Simulation summary

Crystal & Space group & Theory & Result \\
\hline
Ra$_2$GaTaO$_6$ & Fm$\bar{3}$m & r²SCAN & V/N 13.7 Å3/atom \\
Zr$_2$Rh$_2$PbBi & P$\bar{4}$m2 & r²SCAN & bulk elastic modulus 131 GPa \\